Relaxed structures from a DFT study of Zn on Hf's site near the interface of amorphous HfO2 on amorphous InGaZn4O7

They can include metastable forms and reference structures, such as a clean host or a free molecule. Learned potentials proposed many of the starting structures, and made any amorphous part.

A periodic cell (Ga11Hf39In11O157Zn45, charge -1, net moment 1 μB), relaxed in r2SCAN:
263
Lattice="11 0 0 0 11 0 0 0 26.5684" pbc="T T T"
O 4.339 8.486 0.107
In 1.224 2.584 0.586
O 2.952 6.372 0.612
O 10.919 7.098 0.584
O 9.723 9.46 0.95
O 6.663 8.876 1.057
Zn 7.33 7.074 1.173
Zn 0.243 10.669 1.235
O 6.187 5.501 1.288
Zn 5.943 1.695 1.447
O 1.259 4.484 1.503
Zn 2.854 8.263 1.451
O 5.127 10.934 1.59
In 7.965 10.389 1.671
O 1.851 9.805 1.794
Zn 4.405 5.928 1.943
O 10.78 1.531 1.977
Zn 3.273 0.074 2.155
Zn 10.18 7.863 2.226
O 7.741 1.341 2.396
O 2.514 1.85 2.355
O 5.309 3.224 2.403
Zn 5.457 9.119 2.646
O 8.834 4.056 2.693
Zn 6.864 4.294 2.697
Ga 9.251 2.293 2.762
O 8.427 7.214 2.816
O 4.217 7.701 2.886
Zn 1.457 5.13 3.231
Zn 0.955 1.834 3.609
In 3.672 3.135 3.615
O 3.455 5.343 3.612
O 0.103 6.472 3.684
O 7.033 9.898 3.653
O 10.247 9.143 3.948
O 4.021 10.531 4.021
In 9.019 5.655 4.123
Zn 5.807 0.258 4.364
O 9.95 1.846 4.506
O 1.7 3.465 4.451
Zn 8.227 8.669 4.516
O 7.034 4.872 4.597
Ga 3.608 6.973 4.61
O 2.195 8.303 4.615
Zn 10.164 10.92 4.737
Ga 0.407 7.925 4.783
O 5.02 2.067 4.964
O 1.277 0.278 5.06
Ga 2.734 10 5.146
Zn 6.337 3.36 5.484
O 8.262 7.155 5.692
O 5.034 7.361 5.718
Zn 1.043 4.657 5.901
O 10.033 4.929 5.861
Zn 9.565 3.033 6.091
Zn 6.514 6.134 6.096
O 8.899 10.371 6.116
O 2.378 6.062 6.255
O 6.004 10.853 6.375
Ga 1.195 1.352 6.592
O 0.091 7.915 6.59
Zn 4.671 1.313 6.723
O 7.76 2.41 6.716
Zn 5.352 8.985 6.724
Ga 7.687 0.492 6.929
O 0.458 2.982 6.928
O 5.355 4.498 6.886
O 3.295 9.488 6.88
In 9.471 6.556 7.328
O 2.859 1.138 7.369
Zn 10.217 9.558 7.381
Zn 3.707 5.288 7.471
Zn 2.003 7.668 7.536
O 0.116 0.303 7.68
O 7.638 5.51 7.978
O 6.351 8.348 8.326
In 6.593 3.646 8.417
Ga 2.671 10.47 8.448
O 5.236 2.014 8.473
O 7.708 0.272 8.743
Zn 0.656 3.884 8.71
O 10.709 5.572 8.719
O 3.502 6.907 8.824
O 9.406 8.389 8.758
O 1.459 9.103 8.823
O 2.617 4.152 8.877
Zn 3.332 2.362 9.186
Ga 0.246 0.939 9.415
Zn 4.644 8.37 9.439
Zn 5.756 0.552 9.613
In 6.743 6.471 9.592
O 4.202 10.263 9.579
O 2.052 0.795 9.807
O 10.668 2.605 9.793
In 7.713 9.351 9.8
O 5.36 4.901 10.023
In 10.962 8.965 10.316
Zn 8.29 1.35 10.427
O 7.377 3.115 10.395
In 3.307 5.528 10.436
Ga 10.298 5.934 10.448
O 10.115 10.904 10.382
O 6.071 8.014 10.84
O 8.447 6.139 10.857
O 4.093 2.111 11.021
O 6.912 0 11.092
O 0.556 7.123 11.056
Zn 5.588 3.368 11.368
In 3.339 0.002 11.52
O 8.959 8.89 11.497
Zn 8.43 4.279 11.602
O 10.431 4.56 11.692
Zn 10.769 2.633 11.756
O 1.592 9.807 11.895
O 2.303 4.616 12.053
O 3.732 6.925 12.055
Zn 2.081 7.971 12.161
O 9.087 1.605 12.297
Zn 9.43 10.639 12.268
Zn 2.745 2.682 12.362
Zn 8.328 7.402 12.531
Ga 5.182 7.971 12.573
O 4.738 9.762 12.559
O 1.035 1.82 12.919
Zn 0.572 5.459 13.045
Zn 6.397 10.805 12.953
O 5.154 4.04 13.161
O 3.733 0.945 13.449
O 6.581 7.061 13.395
O 8.176 4.12 13.513
Zn 3.476 5.12 13.618
Zn 1.056 10.872 13.676
O 6.541 1.643 13.782
O 1.416 7.114 13.751
Ga 8.272 2.294 13.866
O 9.572 6.671 13.852
O 10.224 9.965 13.894
Zn 6.494 5.124 13.952
O 2.951 3.213 14.339
Zn 10.77 8.114 14.346
O 7.208 9.629 14.294
O 10.926 4.262 14.576
Zn 4.088 10.274 14.583
Hf 4.802 2.266 14.676
O 4.554 8.224 14.686
O 2.199 9.713 14.837
Hf 1.137 2.696 14.963
O 9.335 1.541 15.17
Hf 9.282 5.254 15.301
O 3.127 5.762 15.437
Hf 2.606 7.713 15.402
Hf 8.795 10.317 15.425
O 0.997 0.846 15.543
Hf 6.55 7.89 15.522
O 7.274 5.933 15.576
O 4.77 0.708 16.011
O 5.081 3.774 16.055
O 8.142 3.764 16.144
O 0.675 7.9 16.141
O 8.497 8.367 16.144
O 7.567 0.465 16.576
O 1.835 3.335 16.738
O 10.318 9.983 16.678
Hf 1.367 10.283 16.852
O 5.421 6.629 16.998
O 5.902 9.147 17.016
Hf 3.396 4.644 17.148
O 9.788 6.024 17.061
O 2.972 8.811 17.122
Hf 8.756 2.119 17.182
Hf 6.625 4.794 17.366
Hf 10.191 7.997 17.53
Hf 5.843 0.114 17.662
O 10.235 3.505 17.908
O 1.93 0.749 18.035
Hf 4.505 7.974 18.173
O 10.121 1.043 18.303
O 7.31 2.954 18.332
O 2.994 6.285 18.325
Hf 0.897 2.349 18.514
O 4.947 4.372 18.509
O 0.587 9.254 18.611
O 7.705 5.877 18.737
O 8.826 8.74 18.969
O 4.708 9.949 18.973
O 7.466 0.373 19.057
O 2.425 3.809 19.055
Hf 9.631 5.114 19.145
O 5.103 1.563 19.168
O 0.173 6.704 19.175
Hf 9.303 10.716 19.626
O 5.625 7.5 19.843
Hf 1.798 5.65 20.046
Hf 4.201 3.281 20.068
Hf 7.271 2.116 20.274
Hf 7.668 7.713 20.288
O 0.655 1.847 20.443
O 8.752 3.676 20.449
O 0.164 4.411 20.379
Hf 1.149 8.916 20.45
Hf 4.385 0.094 20.567
O 2.705 7.56 20.709
O 2.426 10.426 20.659
O 9.05 6.455 20.877
O 8.982 1.256 20.96
O 10.827 10.357 20.999
O 5.955 3.512 21.094
O 3.373 1.769 21.175
O 3.345 4.787 21.251
O 8.317 9.598 21.328
O 6.197 0.657 21.457
Hf 10.264 2.864 21.604
Hf 4.638 7.55 21.688
O 4.724 9.584 21.906
Hf 1.601 0.836 21.988
O 10.957 8.025 22.06
O 6.704 8.036 22.176
O 1.263 5.867 22.292
O 5.457 5.957 22.555
O 1.358 2.945 22.65
Hf 9.858 6.214 22.72
Hf 6.586 10.143 22.749
Hf 9.857 9.901 22.784
O 10.73 0.931 22.991
O 7.631 2.519 22.981
Hf 6.309 4.233 22.965
O 1.535 9.697 23.034
O 10.052 4.242 23.084
Hf 2.541 4.373 23.082
O 7.937 5.64 23.206
Hf 1.53 7.628 23.437
O 3.56 7.551 23.419
O 4.461 3.471 23.615
O 2.685 0.864 23.739
O 8.94 8.069 23.702
O 8.249 10.883 23.708
Hf 7.047 7.161 24.152
O 5.686 0.461 24.261
O 6.011 8.883 24.515
O 10.951 6.742 24.57
O 2.385 5.666 24.728
O 7.356 3.73 24.818
O 10.638 9.791 24.799
Zn 10.427 0.87 24.912
Hf 7.391 1.542 24.907
Hf 4.054 1.868 24.907
Zn 9.467 3.75 24.879
Hf 1.955 10.381 24.98
O 5.593 6.015 25.197
O 2.037 8.373 25.33
Hf 3.873 7.054 25.411
O 9.172 1.977 25.671
Hf 9.864 8.13 25.711
O 2.8 2.956 25.858
O 0.07 4.025 25.869
O 8.139 7.15 25.94
O 3.663 10.991 25.905
Hf 5.506 10.065 26.148
O 0.909 0.661 26.178
O 5.717 2.402 26.151
Zn 6.063 4.374 26.251
O 7.247 0.133 26.399
Hf 1.076 5.629 26.396

A periodic cell (Ga11Hf39In11O157Zn45, charge -1, net moment 1 μB), relaxed in r2SCAN:
263
Lattice="11 0 0 0 11 0 0 0 26.5684" pbc="T T T"
O 4.339 8.532 0.1
In 1.24 2.582 0.58
O 2.934 6.413 0.628
O 10.918 7.137 0.586
O 9.716 9.486 0.932
O 6.687 8.907 1.005
Zn 7.336 7.096 1.15
Zn 0.24 10.681 1.229
O 6.192 5.527 1.32
Zn 5.972 1.721 1.381
O 1.256 4.504 1.465
Zn 2.864 8.305 1.457
In 7.961 10.442 1.617
O 5.151 10.959 1.566
O 1.858 9.846 1.788
Zn 4.411 5.965 1.94
O 10.788 1.554 1.967
Zn 3.298 0.102 2.131
Zn 10.165 7.898 2.223
O 2.521 1.876 2.331
O 7.75 1.379 2.363
O 5.316 3.223 2.378
Zn 5.482 9.137 2.597
O 8.84 4.078 2.691
Zn 6.865 4.295 2.708
Ga 9.261 2.317 2.759
O 8.419 7.232 2.808
O 4.233 7.733 2.883
Zn 1.448 5.138 3.213
Zn 0.965 1.834 3.604
In 3.685 3.149 3.601
O 3.444 5.364 3.588
O 7.044 9.923 3.618
O 0.101 6.477 3.672
O 10.253 9.149 3.94
O 4.011 10.564 4.005
In 9.013 5.674 4.122
Zn 5.805 0.26 4.351
O 1.699 3.484 4.421
O 9.95 1.853 4.498
Zn 8.216 8.681 4.5
O 7.035 4.874 4.603
Ga 3.612 6.988 4.603
O 2.196 8.312 4.599
Zn 10.157 10.926 4.731
Ga 0.408 7.927 4.776
O 5.02 2.079 4.956
O 1.274 0.289 5.053
Ga 2.736 10.01 5.132
Zn 6.341 3.362 5.495
O 8.261 7.168 5.685
O 5.035 7.365 5.715
Zn 1.042 4.66 5.891
O 10.032 4.936 5.855
Zn 9.562 3.039 6.086
Zn 6.513 6.138 6.105
O 8.896 10.374 6.11
O 2.379 6.064 6.246
O 6.003 10.855 6.362
Ga 1.191 1.349 6.596
O 0.09 7.913 6.582
Zn 4.668 1.316 6.714
O 7.762 2.41 6.717
Zn 5.349 8.988 6.73
Ga 7.684 0.491 6.93
O 0.46 2.985 6.914
O 5.352 4.497 6.889
O 3.292 9.493 6.866
In 9.466 6.558 7.328
O 2.857 1.137 7.367
Zn 10.213 9.556 7.376
Zn 3.701 5.285 7.472
Zn 1.999 7.663 7.534
O 0.109 0.303 7.679
O 7.63 5.514 7.978
O 6.345 8.345 8.331
In 6.586 3.644 8.427
Ga 2.669 10.465 8.444
O 5.235 2.007 8.468
O 7.703 0.266 8.744
Zn 0.649 3.874 8.708
O 10.694 5.558 8.721
O 3.493 6.899 8.827
O 9.403 8.385 8.752
O 1.453 9.099 8.813
O 2.612 4.143 8.871
Zn 3.329 2.354 9.187
Ga 0.242 0.926 9.421
Zn 4.641 8.357 9.447
Zn 5.752 0.545 9.611
In 6.742 6.46 9.608
O 4.199 10.253 9.575
O 2.049 0.783 9.805
O 10.668 2.594 9.796
In 7.709 9.342 9.802
O 5.355 4.888 10.024
In 10.96 8.95 10.315
Zn 8.281 1.342 10.443
O 7.375 3.108 10.405
In 3.298 5.515 10.437
O 10.109 10.89 10.385
Ga 10.291 5.912 10.456
O 6.061 7.999 10.849
O 8.441 6.117 10.872
O 4.092 2.096 11.018
O 0.551 7.107 11.05
O 6.906 10.988 11.093
Zn 5.585 3.355 11.374
O 8.954 8.867 11.496
In 3.338 10.985 11.52
Zn 8.421 4.263 11.638
O 10.422 4.542 11.704
Zn 10.759 2.615 11.762
O 1.591 9.786 11.889
O 2.295 4.595 12.049
O 3.726 6.902 12.065
Zn 2.072 7.949 12.167
O 9.08 1.588 12.319
Zn 9.418 10.619 12.27
Zn 2.744 2.664 12.366
Zn 8.331 7.383 12.55
Ga 5.176 7.951 12.592
O 4.736 9.745 12.559
O 1.032 1.799 12.917
Zn 6.394 10.791 12.958
Zn 0.547 5.444 13.067
O 5.149 4.023 13.166
O 3.731 0.93 13.447
O 6.579 7.036 13.406
O 8.169 4.091 13.549
Zn 3.469 5.109 13.605
Zn 1.05 10.845 13.672
O 6.538 1.624 13.794
O 1.405 7.095 13.756
Ga 8.276 2.265 13.911
O 9.569 6.634 13.873
O 10.22 9.945 13.89
Zn 6.482 5.098 13.983
O 2.946 3.197 14.346
O 7.22 9.614 14.287
Zn 10.754 8.092 14.363
O 10.915 4.232 14.586
Zn 4.08 10.255 14.582
Hf 4.8 2.253 14.68
O 4.551 8.206 14.683
O 2.191 9.683 14.831
Hf 1.129 2.668 14.959
O 9.335 1.518 15.218
Hf 9.268 5.21 15.329
O 3.135 5.744 15.427
Hf 2.598 7.692 15.407
Hf 8.796 10.325 15.425
O 1.008 0.82 15.539
Hf 6.557 7.874 15.527
O 7.279 5.906 15.597
O 4.752 0.691 16.015
O 5.093 3.756 16.062
O 8.495 8.35 16.144
O 8.13 3.72 16.202
O 0.671 7.859 16.15
O 7.534 0.461 16.563
O 1.818 3.318 16.74
O 10.32 9.951 16.652
Hf 1.367 10.266 16.852
O 5.432 6.624 17.003
O 5.9 9.142 17.003
Hf 3.39 4.627 17.137
O 9.781 5.991 17.085
O 2.968 8.802 17.123
Hf 8.695 2.086 17.306
Hf 6.632 4.789 17.41
Hf 10.176 7.98 17.525
Hf 5.83 0.121 17.659
O 1.96 0.723 18.029
O 10.216 3.477 17.996
Hf 4.507 7.964 18.166
O 10.174 1.002 18.269
O 2.984 6.276 18.3
Hf 0.913 2.32 18.5
O 7.347 3.063 18.472
O 4.932 4.372 18.498
O 0.563 9.252 18.601
O 7.713 5.938 18.779
O 7.542 0.527 19.016
O 8.81 8.755 18.952
O 4.743 9.919 18.971
O 5.046 1.54 19.126
O 2.423 3.805 19.056
Hf 9.633 5.099 19.192
O 0.177 6.714 19.196
Hf 9.326 10.726 19.617
O 5.603 7.461 19.842
Hf 1.818 5.647 20.038
Hf 4.207 3.257 20.053
Hf 7.665 7.68 20.241
O 0.7 1.856 20.439
O 0.181 4.439 20.428
Hf 1.139 8.88 20.427
Hf 4.376 0.065 20.546
Hf 7.321 2.14 20.464
O 8.784 3.728 20.574
O 2.425 10.391 20.643
O 2.707 7.545 20.704
O 9.087 1.268 20.945
O 9.063 6.476 20.903
O 10.851 10.346 20.991
O 5.923 3.587 21.056
O 3.391 1.746 21.186
O 3.362 4.808 21.252
O 8.326 9.616 21.312
O 6.195 0.577 21.387
Hf 10.335 2.869 21.64
Hf 4.647 7.515 21.691
O 4.72 9.546 21.895
Hf 1.622 0.806 21.972
O 6.723 8.023 22.14
O 10.969 8.029 22.066
O 1.263 5.876 22.321
O 1.388 2.955 22.651
O 5.512 5.99 22.658
Hf 9.892 6.212 22.722
Hf 6.598 10.11 22.713
O 7.476 2.463 22.801
Hf 9.856 9.901 22.761
O 10.76 0.933 22.982
Hf 6.369 4.183 22.964
O 1.552 9.703 23.043
Hf 2.566 4.389 23.085
O 10.083 4.229 23.161
O 7.981 5.592 23.232
Hf 1.538 7.646 23.444
O 3.559 7.553 23.426
O 4.479 3.482 23.602
O 2.686 0.86 23.73
O 8.94 8.052 23.68
O 8.251 10.887 23.676
Hf 7.019 7.132 24.112
O 5.671 0.462 24.226
O 6.034 8.885 24.494
O 10.955 6.749 24.589
O 2.386 5.678 24.742
Hf 7.379 1.595 24.757
O 10.625 9.798 24.784
Zn 10.416 0.865 24.893
Hf 4.045 1.888 24.877
O 7.36 3.788 24.915
Zn 9.403 3.819 24.932
Hf 1.957 10.396 24.983
O 5.587 6.07 25.266
O 2.027 8.386 25.34
Hf 3.872 7.084 25.423
O 9.157 2.005 25.585
Hf 9.841 8.141 25.696
O 2.752 2.979 25.793
O 3.665 0.024 25.902
O 10.986 4.066 25.944
O 8.135 7.132 25.916
O 5.703 2.443 26.101
Hf 5.523 10.102 26.098
O 0.894 0.675 26.168
O 7.238 0.208 26.343
Zn 6.093 4.42 26.277
Hf 1.075 5.689 26.383

A periodic cell (Ga11Hf39In11O157Zn45, charge +2), relaxed in r2SCAN:
263
Lattice="11 0 0 0 11 0 0 0 26.5684" pbc="T T T"
O 4.379 8.586 0.132
In 1.257 2.635 0.548
O 10.922 7.188 0.621
O 2.914 6.481 0.662
O 9.686 9.544 0.927
O 6.691 8.989 1.027
Zn 0.174 10.804 1.036
Zn 7.302 7.153 1.196
O 6.167 5.571 1.337
Zn 5.919 1.802 1.403
O 1.341 4.508 1.404
O 5.155 0.003 1.526
Zn 2.854 8.37 1.481
O 1.828 9.938 1.584
In 7.963 10.53 1.642
O 10.781 1.626 1.919
Zn 3.274 0.143 2.05
Zn 4.401 6.033 1.981
Zn 10.147 7.995 2.241
O 7.741 1.482 2.313
O 2.545 1.937 2.252
O 5.383 3.263 2.526
Zn 5.458 9.216 2.635
Ga 9.263 2.392 2.747
O 8.866 4.163 2.68
Zn 6.903 4.385 2.728
O 8.399 7.305 2.823
O 4.22 7.798 2.895
Zn 1.439 5.18 3.163
Zn 0.968 1.863 3.554
In 3.666 3.202 3.619
O 3.428 5.414 3.595
O 7.037 10.008 3.623
O 0.11 6.522 3.657
O 10.254 9.192 3.949
O 4.005 10.595 3.93
In 9.034 5.747 4.129
Zn 5.778 0.326 4.374
O 1.676 3.521 4.371
O 9.949 1.898 4.47
Zn 8.208 8.773 4.549
O 7.068 4.907 4.626
Ga 3.591 7.022 4.639
O 2.194 8.37 4.579
Zn 10.171 10.978 4.719
Ga 0.415 7.967 4.777
O 1.299 0.355 5.023
O 4.977 2.115 4.989
Ga 2.751 10.063 5.111
Zn 6.324 3.393 5.485
O 8.256 7.221 5.692
O 5.046 7.409 5.711
Zn 1.052 4.703 5.862
O 10.046 4.989 5.853
Zn 9.566 3.089 6.066
Zn 6.519 6.176 6.105
O 8.893 10.408 6.089
O 2.398 6.112 6.233
O 6.003 10.899 6.368
Ga 1.201 1.394 6.582
O 0.097 7.952 6.584
Zn 4.666 1.354 6.747
O 7.765 2.452 6.704
Zn 5.361 9.027 6.726
O 3.307 9.557 6.847
Ga 7.691 0.537 6.918
O 0.471 3.033 6.894
O 5.365 4.554 6.89
In 9.479 6.593 7.328
O 2.853 1.19 7.387
Zn 10.212 9.597 7.361
Zn 3.707 5.325 7.485
Zn 1.997 7.694 7.542
O 0.125 0.335 7.665
O 7.649 5.548 7.975
O 6.362 8.387 8.333
In 6.606 3.681 8.417
Ga 2.68 10.508 8.438
O 5.242 2.061 8.484
O 7.72 0.311 8.734
Zn 0.659 3.918 8.686
O 10.721 5.613 8.724
O 3.5 6.938 8.836
O 9.418 8.43 8.759
O 1.485 9.13 8.826
O 2.621 4.194 8.887
Zn 3.327 2.4 9.197
Ga 0.256 0.963 9.405
Zn 4.648 8.403 9.421
Zn 5.767 0.579 9.591
In 6.747 6.502 9.585
O 4.211 10.294 9.582
O 2.058 0.812 9.82
O 10.697 2.635 9.794
In 7.735 9.389 9.798
O 5.361 4.943 10.045
In 10.973 8.981 10.295
Zn 8.294 1.385 10.412
O 7.38 3.151 10.41
O 10.134 10.921 10.378
In 3.307 5.559 10.452
Ga 10.309 5.951 10.455
O 6.073 8.039 10.843
O 8.452 6.165 10.862
O 4.086 2.151 11.032
O 6.916 0.023 11.079
O 0.554 7.151 11.085
Zn 5.582 3.406 11.371
In 3.343 0.027 11.514
O 8.97 8.93 11.528
Zn 8.438 4.304 11.61
Zn 10.805 2.66 11.75
O 10.434 4.585 11.711
O 1.597 9.841 11.948
O 2.31 4.648 12.095
O 3.715 6.942 12.115
Zn 2.062 7.993 12.185
O 9.11 1.635 12.277
Zn 9.49 10.675 12.263
Zn 2.76 2.71 12.385
Zn 8.319 7.41 12.502
Ga 5.194 7.98 12.54
O 4.729 9.768 12.603
Zn 6.378 10.842 12.915
O 1.039 1.852 12.973
Zn 0.607 5.476 13.038
O 5.17 4.066 13.196
O 3.755 0.992 13.446
O 6.579 7.093 13.42
O 8.195 4.146 13.551
Zn 3.492 5.148 13.662
Zn 1.085 10.905 13.7
O 6.547 1.65 13.779
Ga 8.276 2.304 13.822
O 1.362 7.167 13.807
O 9.539 6.684 13.866
Zn 6.508 5.157 13.977
O 10.216 10.046 13.97
Zn 10.684 8.161 14.315
O 7.142 9.658 14.337
O 2.972 3.245 14.378
O 10.948 4.273 14.591
Zn 4.143 10.32 14.58
Hf 4.818 2.29 14.686
O 4.559 8.215 14.757
O 2.265 9.803 14.883
Hf 1.16 2.716 14.981
O 9.28 1.544 15.164
Hf 9.295 5.25 15.272
Hf 2.619 7.779 15.367
Hf 8.694 10.363 15.383
O 3.093 5.82 15.499
Hf 6.55 7.893 15.532
O 0.985 0.883 15.638
O 7.316 5.967 15.629
O 4.766 0.717 16.021
O 5.111 3.803 16.089
O 0.547 8.264 16.121
O 8.658 8.457 16.147
O 8.162 3.778 16.198
O 7.498 0.488 16.563
O 1.871 3.403 16.77
Hf 1.433 10.282 16.877
O 5.397 6.558 17.025
O 5.948 9.102 17.043
O 10.169 10.444 17.017
O 9.932 5.896 17.095
O 2.954 8.75 17.147
Hf 8.679 2.115 17.163
Hf 3.441 4.708 17.202
Hf 6.621 4.756 17.402
Hf 10.243 7.839 17.612
Hf 5.813 0.096 17.684
O 10.127 0.598 17.948
O 2.066 0.71 18.077
O 10.226 3.183 18.067
Hf 4.515 7.92 18.192
O 7.301 2.927 18.383
Hf 1.094 2.358 18.496
O 3.019 6.284 18.478
O 4.962 4.338 18.569
O 0.579 9.191 18.566
O 7.756 5.851 18.776
O 7.462 0.295 19.037
O 8.823 8.534 18.956
O 4.705 9.881 18.96
O 2.471 3.782 19.114
O 5.114 1.496 19.21
Hf 9.632 4.98 19.237
O 0.194 6.704 19.298
Hf 9.197 10.49 19.68
O 5.612 7.384 19.862
Hf 4.239 3.215 20.136
Hf 1.836 5.552 20.202
Hf 7.666 7.518 20.286
O 0.647 1.75 20.352
Hf 7.265 2.019 20.38
O 0.193 4.33 20.397
Hf 1.101 8.741 20.414
O 8.754 3.614 20.46
O 2.431 10.242 20.614
Hf 4.374 10.973 20.571
O 9.067 1.164 20.778
O 9.003 6.267 21.018
O 2.635 7.434 20.952
O 10.824 10.212 20.965
O 3.334 1.658 21.137
O 5.955 3.463 21.117
O 8.296 9.478 21.27
O 6.188 0.509 21.438
O 3.357 4.705 21.391
Hf 10.252 2.731 21.576
Hf 4.694 7.347 21.736
Hf 1.585 0.666 21.866
O 4.755 9.41 21.86
O 10.974 7.884 22.057
O 6.743 7.911 22.194
O 1.216 5.704 22.42
O 5.733 5.841 22.638
O 7.702 2.43 22.728
O 1.283 2.813 22.677
Hf 6.611 9.978 22.683
Hf 9.969 6.113 22.801
O 10.752 0.861 22.884
Hf 10.006 9.79 22.868
O 1.427 9.626 22.992
Hf 6.417 4.006 23.052
O 10.114 4.107 23.076
Hf 2.526 4.219 23.301
Hf 1.632 7.549 23.395
O 3.672 7.441 23.457
O 2.677 0.707 23.632
O 4.501 3.389 23.573
O 8.303 10.714 23.607
O 8.128 5.391 23.697
O 8.96 7.978 23.705
Hf 7.041 7.072 24.174
O 5.726 0.554 24.253
Zn 0.328 2.079 24.426
O 6.101 8.902 24.522
Hf 7.738 1.377 24.62
O 0.003 6.757 24.61
Hf 4.055 1.781 24.819
O 2.401 5.691 24.778
O 10.707 9.714 24.826
Zn 9.168 3.982 24.914
Hf 1.846 10.369 24.95
O 9.505 2.075 25.126
O 7.125 3.432 25.058
O 2.365 2.968 25.173
O 5.578 6.052 25.284
O 2.114 8.376 25.261
Hf 3.884 7.112 25.498
Hf 9.843 8.144 25.731
O 3.639 0.012 25.86
O 10.865 4.185 25.894
O 0.905 0.827 26.036
O 8.096 7.192 25.985
Hf 5.535 10.159 26.093
O 7.265 0.348 26.342
Zn 5.914 4.389 26.329
O 5.076 2.626 26.39
Hf 1.03 5.735 26.373
